Simulation summary

We ran r2SCAN+rVV10 on the reaction [C5H9O2]* + MoO2Cl2 → Cl* + [C5H9O2]MoO2Cl at a full inhibitor layer of pivalic acid (bound by tBuCOOH + OH* → C5H9O2* + H2O; 2.8 per nm²), less one molecule per cell, on OH-terminated amorphous SiO2 (4.1 OH nm⁻²) (supercell area of 1.45 nm²) (remark: one patch of a glass that a learned potential made; the slab has a lower form) and found that its Bader charge of the reacting Si atom at the transition state is 3.28 e, its Bader charge of the reacting O atom at the transition state is -1.23 e, its Bader charge of the reacting Mo atom at the transition state is 2.62 e and its Bader charge of the reacting Cl atom at the transition state is -0.71 e.
When the reaction N-SiH(NMe2)2* + N2H4 → N-SiH(NMe2)(NHNH2)* + HNMe2 (co-reactant's ligand exchange; following N-H* + SiH(NMe2)3 → N-SiH(NMe2)2* + HNMe2; the grafted Si is bonded to one NH of the surface) on β-phase Si3N4(0001) with surface group densities of 6.0 nm⁻² (NH2) and 6.0 nm⁻² (NH) (surface supercell of 1.50 nm²) is calculated with r2SCAN+rVV10, the Bader charge of the reacting Si atom at the transition state is 3.12 e and the Bader charge of the reacting H atom at the transition state is 0.49 e.